{"compound": "Mn₄KAsSe₃", "space_group": "C2/m", "method": "r2SCAN+rVV10", "magnetization M [Bohr magnetons per atom]": 0.00}
{"compound": "FeCuS₂", "space_group": "I4̄2d", "method": "r2SCAN+rVV10", "largest altermagnetic band splitting [eV]": 0.16, "energy of the lowest non-altermagnetic order relative to the lowest altermagnetic order [meV per magnetic atom]": 68.6}
{"compound": "CaZn", "space_group": "Pm-3m", "method": "r2SCAN+rVV10", "heat of formation [eV/atom]": -0.22}
{"compound": "(AsCl4)(BrCl2)", "space_group": "P-421m", "method": "r2SCAN+D4", "crystallographic density Dx [g/cm3]": 2.46, "decomposition energy (negative if stable) [meV per atom]": 13}
{"compound": "Ba2Sn2TeSe3", "space_group": "Pc", "method": "HSE06+D3", "theoretical minimum direct energy gap [eV]": 1.82, "crystallographic density Dx [g/cm3]": 5.92}
{"compound": "Ir₃As₂P₄", "space_group": "P2₁/c", "method": "r2SCAN", "atomic volume [Å3/atom]": 16.1}
{"compound": "Be₂ZnN₂", "space_group": "I4̄m2", "method": "HSE06", "theoretical band gap [eV]": 2.86}
{"compound": "Mn2PN3", "space_group": "P31", "method": "r2SCAN+rVV10", "magnetization M [Bohr magnetons per atom]": 0.00}
{"compound": "CuPdHf₂", "space_group": "Amm2", "method": "PBE", "shear modulus μ [GPa]": 32, "Young's modulus E [GPa]": 90}
{"compound": "rock-salt LuTe", "space_group": "Fm3̄m", "system": "no spin", "method": "r2SCAN", "heat of formation [eV/atom]": -1.23}
{"compound": "FeKIO₆", "space_group": "P312", "method": "r2SCAN", "remark": "the magnetic order is undecided", "magnetization M [Bohr magnetons per atom]": 0.22}
{"compound": "Fe₂NiS₆", "space_group": "Pnnm", "method": "r2SCAN+rVV10", "maximum on-site magnetic moment [μ_B]": 1.21, "magnetization [T]": 0.00, "energy gain of the FM state over the most stable alternative spin configuration [meV per magnetic atom]": -27.9}
{"compound": "MgRb₂Te₄", "space_group": "I4̄2d", "method": "r2SCAN+rVV10", "atomic volume [Å3/atom]": 42.3}
{"compound": "Na₃PSe₄", "space_group": "P4̄2₁c", "system": "gap: G0W0, wavelength: 365, thickness: 500", "method": "r2SCAN with independent particles and G0W0's gap, at long wavelengths", "static refractive index in the independent-particle approximation": 2.11, "static birefringence Δn (IPA)": 0.008}
{"compound": "WRbF₄", "space_group": "P4/mbm", "method": "r2SCAN", "crystallographic density Dx [g/cm3]": 5.53, "atomisation energy per atom [eV/atom]": 4.54}
{"compound": "Pd4Sn7Bi", "space_group": "C2/c", "method": "r2SCAN", "atomic volume [Å3/atom]": 22.4}